compound	space group	system	theory	result	experiment
platinum	Fm-3m, no. 225	-	PBEsol	elastic Debye temperature 240.0 K	Debye temperature = 225 K (average value)
Hf2SnSiO8	I-4m2, no. 119	-	PBE	mean electron effective mass 0.54 m_e	-
Ho2YNi9Zn6	P6/mmm, no. 191	-	PBE	lattice constant a 8.835 Å; lattice constant c 3.927 Å	-
FeNiB2	Pmn21, no. 31	(001) in-plane biaxial strain of -2.4%	PBE	lattice constant a 2.999 Å; lattice constant b 5.076 Å; lattice constant c 4.052 Å; density 7.332 g/cm³; mean distance to the nearest neighbour 1.952 Å; shortest distance from Fe to its first shell of neighbours 2.037 Å	-